{"compound": "Mg₂Pd₅Ag₂Au₃", "space_group": "C2/m, #12", "method": "vdW-DF-C09", "remark": "doubtful: it includes the strain energy of another functional's geometry", "energy relative to the composition-weighted average of Mg₂Pd₅Au₅ and Mg₂Pd₅Ag₅ in their C2/m forms [meV per atom]": -13.38}